DFT results

FeRh6Pt5 [No. 71] was studied in r2SCAN meta-GGA, where its unsigned on-site spin magnetic moment (Fe, w/ SOC) equals 3.43 μB.
Rb2AgCdBr5 [No. 36] was studied in r2SCAN+rVV10, where its ΔHf equals -1.33 eV atom⁻¹.
K2InMoF6 [Pmmn] was studied in r2SCAN+U, where its in-plane electron effective mass equals 1.3 mₑ, its electron density-of-states effective mass equals 2.8 mₑ, its effective density of states in the conduction band at room temperature equals 1.2e+20 per cm³, its energy of the next same-spin conduction band above the lowest conduction band equals 0.00 eV, its energy separation to the opposite-spin conduction band minimum equals 0.00 eV and its mh equals 7.9 mₑ.
Within r2SCAN meta-GGA, conichalcite calcium copper arsenate hydroxide is found to have an electron effective mass along [001] of 4.9 mₑ, a me* along b of 7.5 mₑ and an a-axis electron effective mass of 7.8 mₑ.